{"formula": "zirconium at the Σ5 (310)[001] symmetric tilt grain boundary in bcc molybdenum", "case": "one segregated atom for every 0.78 nm² of boundary", "xc": "RPBE", "remark": "the same calculation in r2SCAN missed its lab check", "ΔE_seg for the most stable segregation site, bulk Mo substitutional reference (negative = attractive) [eV]": -0.43}